Simulation summary

When Co5Al7 in Amm2 is calculated with HSE12, the theoretical band gap is 0.0 eV.
When TiPt2S2Se4 in P-3m1 (biaxial ε_∥ = +1%, (0001) plane) is calculated with HSE06+D3(BJ), the theoretical band gap is 0.0 eV.
We ran r²SCAN on ordered LiVSe1.5S0.5 in P3m1 (constrained to the Li2Nb2Se3S lattice) (remark: doubtful: the gap is so narrow that the bands may be crossed or inverted) and found that its theoretical band gap is 0.1 eV.
When NaP3O8 in C2/m (-1% uniaxial strain parallel to [001]) is calculated with HSE, the theoretical band gap is 6.8 eV.
When Ga2Al4P3As3 in Cm is calculated with PBE0, the theoretical band gap is 2.7 eV.
We ran QSGW on CsMg3ZnPAs2 in Pmm2 and found that its theoretical band gap is 2.2 eV.
When SbB2NAs2 in Imm2 (under 3 GPa pressure) is calculated with HSE06+D3(BJ), the theoretical band gap is 0.0 eV.
When Ru4Pd4Ni in I4/mmm (+2% uniaxial strain parallel to [001]) is calculated with r2SCAN+rVV10, the theoretical band gap is 0.0 eV.